{"compound": "rhombohedral Ge6PbTe8", "space_group": "R-3, no. 148", "method": "rev-vdW-DF2", "calculated energy band gap [eV]": 0.00}
{"compound": "trigonal Co3Fe2Pt", "space_group": "P3m1, no. 156", "method": "MACE-MPA-0 (machine-learned potential)", "Hill-averaged shear modulus GH [GPa]": 67.11, "aggregate Young's modulus Y (VRH) [GPa]": 179.8, "elastic tensor component C11 [GPa]": 337.4, "elastic tensor component C12 [GPa]": 143.2, "elastic tensor component C13 [GPa]": 106.1, "elastic tensor component C33 [GPa]": 300.6}
{"compound": "triclinic C7Cr3Mo3N5W6", "space_group": "P1, no. 1", "system": "+1% biaxial strain in the (001) plane", "method": "r2SCAN+SOC", "calculated energy band gap [eV]": 0.00}
{"compound": "rhombohedral AlBa4Zn2", "space_group": "R-3m, no. 166", "method": "MACE-MPA-0 (machine-learned potential)", "atomic volume [A^3/atom]": 39.4}